Simulation summary

Q: What does hybrid DFT (HSE06) give for CaSc₂S₄ (space group #62)?
A: The calculated minimum vertical gap between the valence and conduction bands is 2.26 eV.

Q: What does r2SCAN+rVV10 give for CsSbTe₂ (space group #166)?
A: The calculated minimum vertical gap between the valence and conduction bands is 1.41 eV.

Task: estimate the hybrid DFT (HSE06) result for Ni₂IrO₅ (space group #2).
Answer: calculated minimum vertical gap between the valence and conduction bands 0.82 eV and crystallographic density Dx 8.26 g/cc

Task: estimate the DFT (r2SCAN) result for WN2 (space group P63/mmc).
Answer: calculated minimum vertical gap between the valence and conduction bands 1.81 eV

Task: estimate the hybrid DFT (HSE06) result for Al₄Ge₃SiSe₄ (space group #6).
Answer: calculated minimum vertical gap between the valence and conduction bands 1.51 eV and calculated fundamental gap including spin–orbit effects 1.43 eV

Task: estimate the r2SCAN+U result for NiIn2O5 (space group P21/c).
Answer: calculated minimum vertical gap between the valence and conduction bands 0.16 eV

Q: What does hybrid DFT (HSE06) give for Li2B3O2N2F (space group Cmc21)?
A: The calculated minimum vertical gap between the valence and conduction bands is 7.78 eV.

Task: estimate the hybrid DFT (HSE06) result for GaBAs₂ (space group #122).
Answer: calculated minimum vertical gap between the valence and conduction bands 1.61 eV

Q: What does DFT (r2SCAN) give for LiSiBO4 (space group Pc)?
A: The calculated minimum vertical gap between the valence and conduction bands is 7.26 eV.

Q: What does hybrid DFT (HSE06) give for TcTe₂O₆ (space group #108)?
A: The calculated minimum vertical gap between the valence and conduction bands is 2.64 eV.

Q: What does hybrid DFT (HSE06) give for Al₂ZrO₅ (space group #15)?
A: The calculated minimum vertical gap between the valence and conduction bands is 5.33 eV and the calculated fundamental gap including spin–orbit effects is 5.10 eV.

Q: What does DFT (r2SCAN) give for Ca4P2Se (space group Pnma)?
A: The calculated minimum vertical gap between the valence and conduction bands is 1.90 eV.

Task: estimate the hybrid DFT (HSE06) result for MgBe₃O₄ (space group #121).
Answer: calculated minimum vertical gap between the valence and conduction bands 7.75 eV and crystallographic density Dx 3.03 g/cc

Q: What does hybrid DFT (HSE06) give for Al2Si2O5(OH)4 (space group Cc)?
A: The calculated minimum vertical gap between the valence and conduction bands is 7.23 eV.

Q: What does hybrid DFT (HSE06) give for (CH₃Cl)₂(Cl₂) (space group #2)?
A: The calculated minimum vertical gap between the valence and conduction bands is 4.29 eV.

Q: What does DFT (r2SCAN) give for Y2Zn2O5 (space group C2/m)?
A: The calculated minimum vertical gap between the valence and conduction bands is 2.99 eV.

Q: What does hybrid DFT (HSE06) give for Cs10Rb2TiPb5Sn3S4 (space group P-1)?
A: The calculated minimum vertical gap between the valence and conduction bands is 1.47 eV.

Task: estimate the hybrid DFT (HSE06) result for Sr₃CaH₆F₂ (space group #6).
Answer: calculated minimum vertical gap between the valence and conduction bands 5.24 eV and calculated fundamental gap including spin–orbit effects 4.72 eV

Task: estimate the hybrid DFT (HSE06) result for LiMnAs (space group #129).
Answer: calculated minimum vertical gap between the valence and conduction bands 1.82 eV

Q: What does hybrid DFT (HSE06) give for CuFeO(AsO₄) (space group #15)?
A: The calculated minimum vertical gap between the valence and conduction bands is 3.39 eV, the calculated fundamental gap including spin–orbit effects is 3.37 eV, the crystallographic density Dx is 4.93 g/cc and the decomposition energy ΔEd (compound minus competing phases) is 43 meV atom⁻¹.

Q: What does HSEsol give for LiGaGeSe₄ (space group #82)?
A: The calculated minimum vertical gap between the valence and conduction bands is 2.95 eV and the crystallographic density Dx is 4.48 g/cc.

Q: What does r2SCAN+U give for kieserite-type FeSO₄·H₂O?
A: The calculated minimum vertical gap between the valence and conduction bands is 3.67 eV.

Q: What does r2SCAN+rVV10 give for InAlSe₂S (space group #156)?
A: The calculated minimum vertical gap between the valence and conduction bands is 1.24 eV.

Task: estimate the r2SCAN+U result for MnThO3 (space group Pnma).
Answer: calculated minimum vertical gap between the valence and conduction bands 3.20 eV and calculated fundamental gap including spin–orbit effects 3.17 eV

Task: estimate the hybrid DFT (HSE06) result for half-Heusler TiPtGe (space group #216).
Answer: calculated minimum vertical gap between the valence and conduction bands 2.55 eV and calculated fundamental gap including spin–orbit effects 1.52 eV

Q: What does r2SCAN+rVV10 give for Bi₂O₂(SO₃) (space group #2)?
A: The calculated minimum vertical gap between the valence and conduction bands is 2.99 eV.

Task: estimate the r2SCAN+U result for FeVO₃ (space group #2).
Answer: calculated minimum vertical gap between the valence and conduction bands 1.21 eV

Task: estimate the r2SCAN+U result for ErNi2ScO5 (space group P-1) (remark: 4f levels left out).
Answer: calculated minimum vertical gap between the valence and conduction bands 3.62 eV

Q: What does hybrid DFT (HSE06) give for Sr3ZnTcO6 (space group R-3c)?
A: The calculated minimum vertical gap between the valence and conduction bands is 3.34 eV.

Q: What does HSE06+D3 give for Sc(AsF6)F2 (space group P-1)?
A: The calculated minimum vertical gap between the valence and conduction bands is 8.09 eV and the crystallographic density Dx is 3.26 g/cc.

Task: estimate the r2SCAN+U result for CrO(PO₄) (space group #62).
Answer: calculated minimum vertical gap between the valence and conduction bands 1.72 eV

Task: estimate the hybrid DFT (HSE06) result for Ba₄Zn₃Fe₂Si₃O₁₆ (space group #4).
Answer: calculated minimum vertical gap between the valence and conduction bands 3.16 eV